DFT results

LiPuSn2Se4 (P2/m) by r2SCAN+rVV10 shifted to the HSE06 gap -> computed onset energy in excess of the band gap E_g 0.16 eV, direct absorption onset at α = 10 μm⁻¹ 1.80 eV, direct absorption coefficient at 589 nm 4.0 per μm, ideal PCE at 0.5 μm absorber thickness (direct transitions only) 28.1 %